DFT results

DFT-r2SCAN gives diffusion of the pair of substitutional Ru and a vacancy on Al sites along the Σ5 (310)[001] symmetric tilt grain boundary in L12 Al3Sc (remark: not checked against measurements) a segregation energy from the same defect in bulk Al3Sc (negative if bound) of -2.69 eV.
DFT-r2SCAN gives diffusion of the interstitial N along the coincidence interface of Al3Sc(111) with Ru(0001) (3:13 surface unit cells, twist angle 16.1°, in-plane strain in Ru of 2.7% and 2.7%) (remark: this method missed its lab check; an idealized interface) a segregation energy from the same defect in bulk Al3Sc (negative if bound) of -0.69 eV.
RPBE gives diffusion of the interstitial B along the coincidence interface of Al3Sc(111) with Ta-terminated WC-type TaN(0001) (lattices matched 1:4 by surface cells, in-plane rotation 0°, TaN lattice strained to fit by -1.6% and -1.6%) (remark: the same calculation in r2SCAN missed its lab check; an idealized interface) a segregation energy from the same defect in bulk Al3Sc (negative if bound) of -0.76 eV.
DFT-r2SCAN gives diffusion of the interstitial N along the coincidence interface of Al3Sc(111) with N-terminated TiN(111) (matched at 1:4 surface cells, rotated by 0°, TiN strained by -3.4% and -3.4%) (remark: this method missed its lab check; an idealized interface) a segregation energy from the same defect in bulk Al3Sc (negative if bound) of -0.22 eV.